According to BLYP, La2FeAlO6 (space group I4/m) has a net moment of 0.5 μB/atom.

At the HSEsol level, pyrite RuS2 (space group Pa-3) (at 6 GPa) shows a theoretical band gap of 1.7 eV. When RuS2 (laurite, Pa-3) at ambient pressure is measured, the band gap is 1.4 eV (approximate value).

At the HSE06 level, TiGe2O6 (space group C2, no. 5) shows a theoretical smallest direct gap of 5.871 eV.

According to PBE, the rubidium lanthanum sulfide RbLaS2 (space group R-3m, no. 166) (uniaxially strained by +0.8% along [0001]) has a hole mass (harmonic mean over directions) of 0.783 m_e.